PBE predicts that hexagonal boron nitride co-doped with carbon at the B(0,0) and N(0,0) sites, oxygen at the N(-1,0) site and beryllium at the B(1,0) site has a ZPL of 3.128 eV, a HR factor S of 1.02, a Stark dipole moment of 4.47 D and a triplet excitation energy of 2.83 eV.
ΔSCF r2SCAN predicts that the negatively charged NV center in cubic SiC strained by (+2%, +2%, −1%) has a ZPL of 0.8059 eV.
r2SCAN predicts that VV⁰ (side C) in cubic SiC at strain ε = (+0.8, +0.8, 0)% has a ZPL of 1.291 eV, a HR factor S of 1.29 and a Stark dipole moment along z of -2.86 D.